First-principles data

r2SCAN run on Rb3Te2Se (space group No. 143) (remark: doubtful: the cell and its end members may not have kept one structure) finished: energy relative to the composition-weighted average of RbSe and RbTe in their P-62m forms = 6.509 meV per atom